hexagonal K3Na2AuP2 in P63/mmc
functional: r²SCAN+rVV10 shifted to the HSE06 gap
refractive index extrapolated to infinite wavelength: 2.45
high-frequency relative permittivity: 5.99
real part of the complex refractive index at 589 nm: 3.03
Δn(λ → ∞): 0.527
birefringence (λ = 589 nm): 1.102
lowest photon energy with direct absorption coefficient α_dir ≥ 1 μm⁻¹: 1.69 eV

Ba4Nb2TcO12 in R3m
functional: r²SCAN shifted to the HSE06 gap
refractive index extrapolated to infinite wavelength: 2.31
high-frequency relative permittivity: 5.32
real part of the complex refractive index at 589 nm: 2.08
Δn(λ → ∞): 0.234
birefringence (λ = 589 nm): 0.213
lowest photon energy with direct absorption coefficient α_dir ≥ 1 μm⁻¹: 1.62 eV

triclinic C7H15B10N in P-1
functional: r²SCAN+rVV10 shifted to the HSE06 gap
refractive index extrapolated to infinite wavelength: 1.79
high-frequency relative permittivity: 3.20
real part of the complex refractive index at 589 nm: 1.82
Δn(λ → ∞): 0.177
birefringence (λ = 589 nm): 0.196
Abbe number: 38

triclinic Th3PuN6 in P-1
functional: r²SCAN shifted to the HSE06 gap
refractive index extrapolated to infinite wavelength: 2.77
high-frequency relative permittivity: 7.69
real part of the complex refractive index at 589 nm: 3.01
Δn(λ → ∞): 0.172
birefringence (λ = 589 nm): 0.492
lowest photon energy with direct absorption coefficient α_dir ≥ 1 μm⁻¹: 1.99 eV

monoclinic Bi2(SO4)3 in C2/c
functional: r²SCAN shifted to the HSE06 gap with spin–orbit coupling
refractive index extrapolated to infinite wavelength: 1.71
high-frequency relative permittivity: 2.92
real part of the complex refractive index at 589 nm: 1.74
Δn(λ → ∞): 0.024
birefringence (λ = 589 nm): 0.026
Abbe number: 29

triclinic C7H7CeN2O8 in P-1
functional: r²SCAN+rVV10 shifted to the HSE06 gap
refractive index extrapolated to infinite wavelength: 1.75
high-frequency relative permittivity: 3.05
real part of the complex refractive index at 589 nm: 1.96
Δn(λ → ∞): 0.294
birefringence (λ = 589 nm): 0.726
lowest photon energy with direct absorption coefficient α_dir ≥ 1 μm⁻¹: 2.26 eV

trigonal Tl6In3Br14 in P3
functional: r²SCAN+rVV10 shifted to the HSE06 gap
refractive index extrapolated to infinite wavelength: 2.14
high-frequency relative permittivity: 4.58
real part of the complex refractive index at 589 nm: 2.19
Δn(λ → ∞): 0.008
birefringence (λ = 589 nm): 0.012
lowest photon energy with direct absorption coefficient α_dir ≥ 1 μm⁻¹: 0.93 eV

trigonal FrNO2 in P3121
functional: r²SCAN shifted to the HSE06 gap
refractive index extrapolated to infinite wavelength: 1.63
high-frequency relative permittivity: 2.65
real part of the complex refractive index at 589 nm: 1.65
Δn(λ → ∞): 0.114
birefringence (λ = 589 nm): 0.123
Abbe number: 43